formula  space group  case  method  remark  result
nitrided SiO2 on Si(110)  -  O atom (bonded to 2 Si at 1.61 to 1.68 Å with an angle of 148°; 3.4 Å from the defect's centre; 0.5 Å into the amorphous SiO2 from the interface) at a Si dangling bond (backed by three Si, a centre of the Pb family) (charge -1; 0.6 Å into the Si from the interface) in a stack  PBEsol ΔSCF on HSE06 geometries  atoms' shifts narrowly missed their lab check; one small model of the interface  O 1s core-level shift relative to the same atom in the defect-free structure -0.48 eV; initial-state contribution to the O 1s core-level shift relative to the same atom without the defect -0.48 eV; final-state contribution to the O 1s core-level shift relative to the same atom without the defect 0.00 eV
an extra N atom in amorphous TaN  -  mean over cells, at the highest saddle of the easiest endless path  r2SCAN  a learned potential made the glass  distance from N to the nearest host atom 1.95 Å; coordination number of N 3
β-trisilicon tetranitride  -  B–vacancy complex (B_{Si}–V_{N}), charge +1, spin 1/2, on the N site with 3 Si at a mean 1.73 Å, about Cs symmetry, nucleus: Si with 3 N at 1.69 to 1.70 Å, with the most spin, mean of 2 alike  HSE06  this charge is never the stable one; the isotropic part lacks core polarization  ²⁹Si Fermi contact term -214 MHz; anisotropic ²⁹Si hyperfine constant b (A∥ = a + 2b) -24.5 MHz
bare, unpassivated amorphous InGaZnO₄  -  Zn atom (bonded to 2 C, and to O and Zn of the surface) of intact adsorbed ZnEt2, at a coverage of 0.86/nm²  PBEsol ΔSCF on r2SCAN+rVV10 geometries  its lab check passed, but had no case like this; one small patch, and a learned potential made the glass; its calibration, in a metal, may not carry over; at best metastable, as a reacted form is lower  Zn 2p3/2 BE (vs. E_vac of the adsorbate-free surface, one-point calibration to experiment) 1027.81 eV
gas-phase reaction GeF4 + H2O → GeF3(OH) + HF  -  -  r2SCAN-D4//PBE0-D3(BJ)  not checked against measurements  ΔrH(298 K) 14.4 kJ mol⁻¹
otherwise H-covered 4H-SiC(0001)  -  reaction SiHCl3(g) → SiCl3* + H* (dissociative adsorption) at two neighbouring top atoms (bare Si and bare Si), 0.98 nm² cell  transition-state theory on RPBE//r2SCAN+rVV10  r2SCAN+rVV10 missed its lab check on barriers; a barrierless path may exist; a spin crossing wasn't calculated; its electronic state is in doubt  decadic logarithm of the rate per available site in 1/s, from the gas phase over the barrier, at 1 Torr and 1100 °C 0.7; decadic logarithm of the rate per available site in 1/s, from the gas phase over the barrier, at 1 Torr and 1350 °C 1.0; decadic logarithm of the rate per available site in 1/s, from the gas phase over the barrier, at 1 Torr and 1600 °C 1.3
dissociation of adsorbed HCHO into adsorbed HCO and H on the Al/Co-terminated CoAl(110) surface  -  -  RPBE//rev-vdW-DF2  not checked against measurements  energy of reaction with all species adsorbed separately -0.48 eV
the gas-phase ion-pair formation e⁻ + GaH(OEt) → GaH⁻ + OEt⁺ (rearranged) + e⁻  -  -  r2SCAN-D4//ωB97X-D3(BJ)  not checked against measurements  E_th (thermochemical, 0 K) 8.52 eV
indium zinc oxide (amorphous, 1 In per 2 Zn)  -  O atom (bonded to 4 Zn; 3.38 Å from the defect) at an O vacancy (charge 0; the missing O was bonded to 1 In and 3 Zn; nearest metals In at 1.3 Å, Zn at 1.7 Å, Zn at 2.4 Å, Zn at 2.6 Å and Zn at 3.5 Å)  LAK on r2SCAN geometries  such values missed their lab check; a learned potential made the glass  ¹⁷O quadrupole coupling C_Q (eQV_zz/h) 2.69 MHz
surface reaction Mo(NH₃)Cl₃(ads) → MoCl₃(ads) + NH₃(ads) on Mo/N-terminated β-Mo₂N(001)  -  -  harmonic transition-state theory on rev-vdW-DF2  this method missed its lab check on barriers; the barrier may be far too high, as the path may not begin at the reactant's lowest pose  decadic logarithm of the forward rate coefficient in s⁻¹ at 200 °C 4.7; decadic logarithm of the forward rate coefficient in s⁻¹ at 300 °C 6.1; decadic logarithm of the forward rate coefficient in s⁻¹ at 400 °C 7.0
LuAuAl  P6̄2m  r2SCAN-relaxed structure  r2SCAN  -  ballistic conductance per unit area across the (0001) plane 0.544 ×10¹⁵ S/m²; ballistic conductance per unit area across the (101̄0) plane 0.360 ×10¹⁵ S/m²; ballistic conductance per unit area across the (112̄0) plane 0.367 ×10¹⁵ S/m²; ballistic conductance per unit area across the (101̄1) plane 0.545 ×10¹⁵ S/m²
cubic diamond (carbon)  -  Sb at a substitutional site, net charge +1 per defect, number density 1 x 10^20/cm^3, scattering by free charge carriers excluded  r2SCAN + T-matrix and Boltzmann transport  this method missed its lab check on dopants that give free carriers  lattice thermal conductivity (LTC) at T = 200 K 620 W/m-K; lattice thermal conductivity (LTC) at T = 400 K 434 W/m-K; lattice thermal conductivity (LTC) at T = 600 K 397 W/m-K
cubic scandium(III) oxide  -  F–H complex (F_{O}–Hᵢ), lowest-energy configuration for each charge state  DD-r2SCAN  the pair may not be bound; not checked against measurements  Ω_rel for q = +2 with E_F at the valence-band maximum 4.2 Å³; ΔV_rel (q = +2, E_F = E_C) 6.8 Å³; min. slope of formation energy vs. (001) biaxial tensile strain across orientational variants of the defect, q = +2, E_F = VBM -76 meV/%; largest (most positive) strain derivative of the formation energy among defect orientations, (001) biaxial tension, charge state +2, Fermi level at the valence band maximum -27 meV/%; strain derivative of the defect formation energy for uniaxial stress along [110] (tensile strain positive), charge state +2, E_F at the VBM, minimum over defect orientations -44 meV/%; formation energy change per unit tensile strain under [110] uniaxial stress, highest value over orientations, q = +2, E_F at the valence band maximum -3 meV/%
prereaction complex for gas-phase formation of MoH(NH₂)I₄ from MoI₄ and NH₃ by oxidative addition (OA)  -  in the S = 1 spin state  PW6B95-D3(BJ)//ωB97X-D3(BJ)  not checked against measurements  enthalpy relative to the separated reactants at 298 K -87.8 kJ mol⁻¹
reaction Mo(PhEt)2* → Mo(PhEt)* + PhEt* on Mo(110) precovered with 9.1 H per nm²  -  1.75 nm² cell, PhEt: ethylbenzene  harmonic transition-state theory on r2SCAN+rVV10//rev-vdW-DF2  the same calculation in rev-vdW-DF2 missed its lab check on clean surfaces' barriers; the path may rise further; any barrier to entering the layer is left out; only an estimate, as no saddle converged; may be too fast, as any rise to the separated fragments isn't counted  log10 of the reactive uptake coefficient at 300 °C, excluding site blocking by the layer 0.0
MFM capacitor at V = 0 (film: Pca21 Hf₀.₅Zr₀.₅O₂ (001), both electrodes: TiN (111) with Ti termination)  -  8 cation planes thick, ordered alloy, rock-salt TiN strained to fit the film, abrupt single-domain model, polarization counted from cubic fluorite, polarized from bottom to top, with one O vacancy between cation planes 3 and 4 from the bottom, on a site that is fourfold in the bulk, one per 79 Å², neutral cell  spin-polarized r2SCAN+rVV10 on geometries relaxed without spin  not checked against measurements; the film became distorted at an interface  defect formation energy of the vacancy (chemical potential from O₂ at 0 K, no correction applied) 6.55 eV
the gas-phase dissociation SbS⁻ → Sb + S⁻  -  -  ωB97M-V//ωB97X-D3(BJ)  not checked against measurements  dissociation energy D_0 3.24 eV
surface reaction Al(C₂H₅)(CH₃)_ads → Al(CH₃)_ads + C₂H₅_ads on Al₃Ta(110), Al termination  -  -  r2SCAN+rVV10//rev-vdW-DF2  this method puts whole depositions too far uphill  energy of reaction with all species adsorbed separately 0.30 eV
(101) surface of α-cristobalite SiO₂ with 4.9 single silanols per nm², after replacing 0.6 OH per nm² with F  -  1.63 nm² slab cell  r2SCAN+rVV10  -  mean Bader charge before modification of surface Si bonded to 1 F of the added atoms 3.35 e; mean Bader charge of surface Si bonded to 1 added F, after modification 3.37 e; average initial length of the Si–O back bonds left unbroken by the modification, for surface Si atoms that bond to 1 added F 1.617 angstrom; mean bond distance from surface Si carrying 1 added F to its back-bonded O neighbours, intact bonds, after modification 1.607 angstrom
the gas-phase dissociative electron attachment e⁻ + TiF2 → TiF⁻ + F  -  -  ωB97M-V//ωB97X-D3(BJ)  not checked against measurements  E_th (thermochemical, 0 K) 5.43 eV
cyclo[C(CH₂CH₃)(SiI)CHCHCHCH](ads) → cyclo[C(CH₂CH₃)(Si)CHCHCHCH](ads) + I(ads) over Si-terminated CoSi₂ (111)  -  -  harmonic transition-state theory on rev-vdW-DF2  this method missed its lab check on barriers; the saddle has no imaginary mode on a rigid slab; an earlier saddle may be higher  decadic logarithm of the forward rate coefficient in s⁻¹ at 200 °C 10.0; decadic logarithm of the forward rate coefficient in s⁻¹ at 300 °C 10.7; decadic logarithm of the forward rate coefficient in s⁻¹ at 400 °C 11.3; common logarithm of the rate constant of the back reaction in s⁻¹ per site, at 300 °C and unit coverages 5.9
TiSi2  Cmcm  0.2 at.% excess Ti  r2SCAN + dilute-defect thermodynamics  this method missed its lab check on diffusion in compounds; a lower path may exist  effective activation energy for Ti vacancy-mediated diffusion along the a axis at 300 °C (formation + migration) 6.80 eV; Q_2V,eff (∥ a, 300 °C), E_f,2V + E_m,2V 5.02 eV; Q_eff (E_f + E_m) for diffusion via Ti interstitials, ∥ a, 300 °C 5.54 eV
freestanding (100)-oriented tetragonal Hf₀.₅Zr₀.₅O₂ (P42/nmc) thin film with a thickness of 12 cation layers  -  Miller indices referred to a 3.6 × 3.6 × 5.2 Å cell, alternating Hf and Zr planes, clean surface  r2SCAN on r2SCAN+rVV10 geometries  not checked against measurements  energy of the uncleaved crystal above the bulk monoclinic phase (space group P21/c) 113.7 meV per cation
gallium zinc oxide (amorphous, 1 Ga per 5 Zn)  -  O atom (neighbours Zn at 1.96 Å (which has 4 O), Zn at 1.97 Å (4 O), Zn at 2.03 Å (3 O), Zn at 2.07 Å (4 O); 5.45 Å from the defect) at an O vacancy holding one H (charge 0; as H on metal; the missing O was bonded to 1 Ga and 2 Zn; nearest metals Ga at 1.6 Å, Zn at 2.1 Å, Zn at 2.9 Å, Zn at 3.1 Å and Zn at 3.5 Å)  r2SCAN  a learned potential made the glass; this form is never the stable one in HSE06  site-projected s spin magnetisation (PAW sphere) 0.006 electrons; p-orbital spin population in the atom's PAW sphere 0.045 electrons